cubic Mg26ZnS27 (space group F-43m); r²SCAN; enthalpy of formation -1.6 eV atom⁻¹
KFeGe2SiO8 (space group P-1); r2SCAN+U; enthalpy of formation -2.2 eV atom⁻¹
cubic Ca6In2NF (space group Fm-3m); r²SCAN; enthalpy of formation -1.2 eV atom⁻¹
rhombohedral Ag3BiCu3O8 (space group R-3m); r²SCAN; enthalpy of formation -0.5 eV atom⁻¹